According to PBEsol+DMFT, L10 CoPd has a maximum long-time d-shell magnetic moment in the paramagnetic phase of 1.843 Bohr magnetons and a maximum equal-time d-shell moment of 1.963 Bohr magnetons.
According to HSE06 hybrid DFT, Au2In3Sn (space group P-4m2) has a calculated electronic band gap of 0.00 eV.
According to AM05, the scandium zirconium telluride ScZrTe (space group P4/nmm) (remark: doubtful: it includes the strain energy of another functional's geometry) has a heat of formation of -0.80 eV per atom.
According to GGA-PBEsol, intermetallic Ti2PtAu (space group P4/mmm) (in the unit cell of Ti2PtPd) has an avg. NN distance rNN of 2.753 Å and an Au-site bond length averaged over the 12 nearest neighbours of 2.765 Å.
According to TPSS, ZnSiN2 (space group I-42d) has an average volume per atom of 10.4 Å3/atom.
At the HSE06 hybrid DFT level, ZnWSe4 (space group C2/c) (at 1.5 GPa) shows a calculated electronic band gap of 0.00 eV.
According to HISS, intermetallic MgScSn2 (space group P4/mmm) (remark: doubtful) has an average vF of 6.974 10⁵ m/s.
At the HISS level, orthorhombic perovskite SrZrO3 (space group Pnma) (biaxially strained by +1% in the (001) plane) shows a calculated electronic band gap of 6.09 eV.